DFT results

TS of the protolysis WBr5(g) + HI(g) → WBr4I(g) + HBr(g), via the spin-doublet route by ωB97X-D3(BJ) => distance between the H and Br atoms of the bond being made 1.77 angstrom, Mayer's bond order for the nascent hydrogen-bromine bond 0.38
GaN, zinc atom occupying a gallium lattice site complexed with a cadmium atom occupying a gallium lattice site, net spin moment: 2 μB for charge 0, 1 μB for charge -1 by DFT-r2SCAN (remark: depends on the cell's size; such values missed their lab check) => Franck–Condon relaxation energy in charge state 0 after a vertical transition from charge state -1 0.17 eV, SHR in charge state 0, from the geometry of charge state -1 2.3, effective harmonic phonon energy of the q = 0 potential energy curve in the 0/-1 configuration coordinate diagram 32 meV, Franck–Condon relaxation energy in charge state -1 after a vertical transition from charge state 0 0.17 eV, SHR in charge state -1, from the geometry of charge state 0 2.4, effective harmonic phonon energy of the q = -1 potential energy curve in the 0/-1 configuration coordinate diagram 37 meV
amorphous In-Zn-O with In:Zn = 5:1, In atom (neighbours O at 2.15, 2.17, 2.19, 2.26 and 2.42 Å; H at 1.86 Å; nearest metal In at 3.28 Å; 1.86 Å from the defect) at interstitial H (charge -1; as H on metal; nearest metals In at 1.9 Å, In at 2.0 Å, Zn at 2.7 Å, In at 2.9 Å and In at 3.5 Å) by LAK ΔSCF on r2SCAN geometries (remark: not checked against measurements; a learned potential made the glass; usually not the lowest form at this charge; includes a lasting rearrangement of the glass; without the cell's charged background, about 0.2 eV higher per unit of positive charge) => ΔBE(In 3d) relative to the In mean in the defect-free film -0.20 eV
an extra Bi atom in amorphous Ta50N32O18, relaxed from the largest voids, mean over sites by PBEsol on r2SCAN geometries (remark: not checked against measurements; a learned potential made the glass) => solution energy with bulk bismuth as the reference state 1.63 eV